First-principles data

## Ti₂CN (001) (Pmma)
the study of adsorption in BEEF-vdW (on RPBE's structures) results
σ_BEEF-vdW(ΔE_ads(H)): 0.14 eV

## Pt3Te2 (R-3m), (0001) surface, slab: large
the study of adsorption in BEEF-vdW (on RPBE's structures) results
σ_BEEF-vdW(ΔE_ads(H)): 0.12 eV
BEEF-vdW ensemble standard deviation of the OOH adsorption energy: 0.32 eV
BEEF-vdW error estimate for the adsorption energy of H relative to that of OOH: 0.23 eV